DFT results

The neutral v$_\text{Ni}$ defect in WNiIr in P2$_{1}$/m (Ni-rich) was studied in r2SCAN, where its formation energy equals 1.82 eV.